| formula | symmetry | method | result |
|---|---|---|---|
| Hf$_{3}$Ga$_{3}$Al$_{2}$ | Cmcm | r2SCAN | electronic density of states N(E$_{F}$) with SO coupling 0.32 per eV per atom |
| V3Ge | P4/mmm | r2SCAN | net magnetic moment μ 0.00 μB/atom |
| AuGaSe$_{2}$ | I$\bar{4}$2m | r²SCAN+rVV10 | electric field gradient (EFG) V$_{zz}$ at gallium nuclei 0.99 ×10²¹ V/m²; η of the EFG at Ga 0.00; absolute value of eQV_zz/h at the gallium nucleus 4.10 MHz; frequency of the uppermost Ga NQR line 2.05 MHz; electric field gradient (EFG) V$_{zz}$ at selenium nuclei 11.6 ×10²¹ V/m²; η of the EFG at Se 0.53 |
| Ti$_{2}$Co$_{6}$C | Fm$\bar{3}$m | r2SCAN | closest Co–C contact distance 1.86 angstrom; closest Ti–Co contact distance 2.56 angstrom |
| KSrB$_{5}$O$_{9}$ | P2$_{1}$/c | r2SCAN | C$_{44}$ 14.6 GPa; C$_{55}$ 38.8 GPa; C$_{66}$ 23.7 GPa; C$_{15}$ -5.9 GPa; C$_{25}$ -3.9 GPa; C$_{35}$ -4.3 GPa |
| Hf$_{2}$Mo$_{3}$Si$_{4}$ | P2$_{1}$/c | r2SCAN | lightness in the CIE L*a*b* color space 76; a* 2; CIE 1976 b* coordinate 3; colour coordinate C* (CIELAB) 4 |
| Sr$_{3}$ZnAl | Cmcm | r²SCAN+rVV10 | density of states at the Fermi level 0.62 per eV per atom |
| CuMnPa$_{2}$O$_{8}$ | P1 | r2SCAN | m$_{e}$* 8.40 m_0 |